Calculated properties

| crystal | space group | case | theory | remark | result |
|---|---|---|---|---|---|
| orthorhombic CeAgSi2 | Cmcm, No. 63 | (001) face, 4.1 Å film | DFT (PBEsol) | - | specific surface energy 1.37 J m-2 |
| chalcopyrite silver aluminium telluride | - | vanadium dopant on an Al site, 1 in 8 | DFT (LDA) | - | net spin magnetic moment per cell 2 μ_B; max. atomic spin moment ms 2.413 μ_B |
| orthorhombic Pb3Sn2Se5 | Immm, No. 71 | (100) face, 8.5 Å film | GAM | - | ionisation energy 4.35 eV |
| orthorhombic dicobalt nitride | Pnnm, No. 58 | (100) face, 10.6 Å film | hybrid DFT (HSE06) | - | computed Eg 0.00 eV |
| orthorhombic Ir5Al | Cmmm, No. 65 | Pt dopant on an Ir site (site 1 of 3), 1 in 30 | vdW-DF3-opt1 | - | electronic density of states near the Fermi level (within about 0.4 eV) 0.883 states/eV per atom |
| monoclinic MnPSe4 | C2/m, No. 12 | two-dimensional crystal, 2 layers | PBEsol+DMFT | - | highest long-lived on-site d-electron moment in the paramagnetic (PM) phase 2.656 μ_B; max. instantaneous d moment 3.005 μ_B |
| ilmenite-type nickel(II) titanate | - | Y dopant on a Ti site, 1 in 8 | DFT (r2SCAN) | not the ground state | net spin magnetic moment per cell 15 μ_B; max. atomic spin moment ms 1.645 μ_B |
| monoclinic Co7NiSiGe3 | Pm, No. 6 | Ir dopant on a Co site (site 5 of 7), 1 in 14 | DFT (PBEsol) | - | electronic density of states near the Fermi level (within about 0.4 eV) 0.980 states/eV per atom; spin polarisation near the Fermi level -14.69 %; net spin magnetic moment per cell 4.885 μ_B; max. atomic spin moment ms 0.558 μ_B |
| monoclinic Sr2CaAg2Al7 | C2/m, No. 12 | neutral Sr vacancy, 36-atom cell | DFT (r2SCAN) | - | average nearest-neighbor outward relaxation at the defect site -0.037 Å; maximum host-atom displacement Δr_max 0.172 Å |
| trigonal Sr3Si5 | P31m, No. 157 | neutral Si vacancy (3-fold site), 48-atom cell, Si-rich | DFT (r2SCAN) | doubtful | ΔEf 1.98 eV |
| tetragonal MnFeAl2 | I-4m2, No. 119 | (100) face, 5.4 Å film | DFT (PBEsol) | - | magnetic moment 1.27 μB/atom |
| hexagonal molybdenum ditelluride | P-6m2, No. 187 | two-dimensional crystal, 2 layers | revTPSS | - | directional harmonic mean hole mass ⟨1/mh*⟩⁻¹ 0.651 m_e |
| orthorhombic ordered InP0.2As0.4Sb0.4 | Imm2, No. 44 | (100) face, 4.4 Å film | DFT (PBEsol) | - | ionisation energy 5.03 eV |
| orthorhombic Ta3Pd | Cmmm, No. 65 | (100) face, 6.9 Å film | DFT (PBEsol) | - | work function 4.18 eV |
| trigonal ordered Ge1.5Si1.5N4 | P3, No. 143 | neutral Ge vacancy (site 1 of 2), 28-atom cell, from the pure elements | DFT (r2SCAN) | - | ΔEf 9.32 eV |
| cubic AuAg3In8 | Pm-3m, No. 221 | (111) face, 3.8 Å film | optB88-vdW | doubtful | electronic density of states near the Fermi level (within about 0.2 eV) 0.602 states/eV per atom |
| triclinic In3Bi3Te2Se4 | P1, No. 1 | - | DFT (PBEsol) | - | aggregate shear-wave velocity VS 1.184 km/s; Debye temperature from elastic constants 127.4 K |
| MgV2Ga4 | I4/mmm | neutral Ga vacancy, 28-atom cell | DFT (r2SCAN) | - | electronic density of states near the Fermi level (within about 0.4 eV) 0.537 states/eV per atom |
| trigonal ordered Ba0.25Ca0.75Al2 | P3m1, No. 156 | - | DFT (r2SCAN) | - | length of lattice vector a 5.779 Å; lattice parameter c 9.306 Å |
| monoclinic Al12CoNi2 | C2/m, No. 12 | - | vdW-DF2 | - | computed Eg 0.00 eV |
| orthorhombic VCr2AlB4 | Pmmm, No. 47 | W dopant on a vanadium site, 1 in 4 | DFT (PBEsol) | - | substitution energy E_sub 1.45 eV |
| half-Heusler ErNiSb | F-43m | (110) surface, 4.4 Å film | DFT (PBEsol) | - | electronic density of states near the Fermi level (within about 0.2 eV) 2.882 states/eV per atom; spin polarisation near the Fermi level -80.86 %; max. atomic spin moment ms 2.471 μ_B |
| Zr2Ir3PtSi4 | P-4m2 | - | mBEEF | - | electronic density of states near the Fermi level (within about 0.4 eV) 0.377 states/eV per atom |
| hexagonal TiZn3 | P63/mmc, No. 194 | (0001) face, 6.4 Å film | DFT (PBEsol) | - | specific surface energy 1.64 J m-2 |